When a 2D sheet of AuTlBr4 (C2/m) (2L) is calculated with HISS+SOC, the electron affinity (EA) is 5.51 eV.

When Co2Al3(001) surface (I4/mmm) (14.1 Å thick film) is calculated with LDA, the electronic DOS in a window of about ±0.2 eV centered on the Fermi energy is 0.410 states/eV per atom, the near-E_F spin polarization is 29.27 % and the maximum site-projected spin moment is 0.623 μB.

We ran MACE-MPA-0 (machine-learned potential) on Ti5NbAl2C4 (P-3m1) and found that its ΔE_f is -0.78 eV/atom.

We ran PBEsol+D3(BJ) on Pb substituting for In (site 6 of 6) in In6P2AsSb3 (Pmm2) (1 in 12) (remark: doubtful: it includes the strain energy of another functional's geometry) and found that its substitution energy E_sub is 1.15 eV.

When Ca2AuO2Br(11-20) surface (R-3m) (3.8 Å thick film) is calculated with HSE06, the computed E_gap is 3.63 eV.

When Cs2K2CdAsP (R3m) is calculated with r2SCAN, the hole eff. mass (directional harmonic avg.) is 1.447 m_e, the Hill shear modulus is 6.00 GPa, the VRH Young's modulus is 15.88 GPa, the energy of mixing ΔE_mix (reference states: Cs2K2CdP2 and Cs2K2CdAs2, both in space group R-3m) is 0.722 meV atom⁻¹, the ν_VRH is 0.323 and the polycrystalline longitudinal sound velocity is 2.702 km s⁻¹.

We ran r2SCAN on Cs2NaMnH6 (P-3m1) (remark: doubtful) and found that its hole eff. mass (directional harmonic avg.) is 7.516 m_e.

We ran PBEsol on PtNiCu6(010) surface (C2/m) (3.6 Å thick film) and found that its electron work function is 4.98 eV.

We ran PBEsol on the neutral vanadium vacancy (Vac_V) in VCuAl (I4mm) (simulation box of 27 atoms) and found that its electronic DOS in a window of about ±0.4 eV centered on the Fermi energy is 0.536 states/eV per atom.

We ran r2SCAN+SOC on Hf2TaMoSi2(100) surface (Pmn2_1) (3.5 Å thick film) and found that its electron work function is 3.83 eV.

When YCoRuGe2(100) surface (I-4m2) (6.1 Å thick film) is calculated with HSE06, the electron work function is 4.32 eV.

We ran r2SCAN+rVV10 on Ta at the Cu position (Ta_Cu) in delafossite ScCuO2 (R-3m) (1 of 7 replaced) and found that its net spin magnetisation per cell is 2 μB and its maximum site-projected spin moment is 0.542 μB.

We ran r2SCAN on Ir at the Co position (Ir_Co) (site 2 of 2) in Co4NiSi10 (I4/mmm) (with 6.25% iridium) and found that its a-axis lattice constant is 3.773 Å, its cell parameter along the c axis is 26.76 Å, its average nearest-neighbor distance at the 8-coordinate dopant site is 2.427 Å and its relative change in mean atomic volume is 1.053 %.

We ran PBEsol on KAlTi2O6 (C2/c) and found that its computed minimum direct energy gap is 3.365 eV.

We ran r2SCAN+D3(BJ) on PbBrI (R-3m) and found that its a-axis lattice constant is 4.514 Å and its cell parameter along the c axis is 39.94 Å.

We ran MACE-MPA-0+D3(BJ) (machine-learned potential) on PdAgO2(001) surface (P2/m) (14.0 Å thick film) and found that its surface energy per unit area is 0.95 J m⁻².

We ran HSE06 on Sr at the La position (Sr_La) (next to 4 Al and 4 Mg) in MgLa3Al2 (P-3m1) (1 of 18 replaced) (remark: doubtful: it includes the strain energy of another functional's geometry) and found that its substitution energy E_sub is 0.66 eV.

We ran LDA on neutral interstitial Zr (Zr_i) in ordered Hf0.25Zr0.5Ti0.25O2 (P-42m) (simulation box of 24 atoms) and found that its computed largest energy gap near the Fermi level is 2.173 eV and its computed E_LUMO − E_HOMO is 0.675 eV.

We ran HISS on the (010) surface of Pb4SnSe2Te3 (Imm2) (6.3 Å film) and found that its electron affinity (EA) is 3.10 eV.

When the neutral Ge vacancy (V_Ge) in Pd3Ge (I4/mcm) (simulation box of 32 atoms) is calculated with PBEsol, the electronic DOS in a window of about ±0.4 eV centered on the Fermi energy is 0.593 states/eV per atom.

We ran r2SCAN+rVV10 on Mn3FeSe4F4 (P3m1) (remark: doubtful: it includes the strain energy of another functional's geometry) and found that its energy of mixing ΔE_mix (reference states: MnSeF and FeSeF, both in space group P3m1) is 10.6 meV atom⁻¹.

When Co3Ag2Cu2(100) surface (I4mm) (6.6 Å thick film) is calculated with HISS, the magnetic moment per atom is 0.83 μB/atom.

We ran HSE06 on Hf2TiGeO8 (Cmmm) and found that its computed largest energy gap near the Fermi level is 3.373 eV and its computed E_LUMO − E_HOMO is 3.373 eV.

We ran SevenNet-l3i5 (machine-learned potential) on Sc3RuAl3Sn2 (P-62m) (remark: without LO-TO splitting) and found that its highest phonon wavenumber at q = 0 (without LO–TO splitting) is 330 cm^-1.